Formula	Space group	Case	Method	ν_harm [cm⁻¹]
monoclinic IGZO	P2/m	hydrogen-zinc pair (Hᵢ–Zn(Ga)), Ga and Zn ordered in rows, charge 0, Cs symmetry, local vibrational mode: the 2nd highest of 3, a bend or wag of H across its bond to O	RPBE at r2SCAN's lattice	862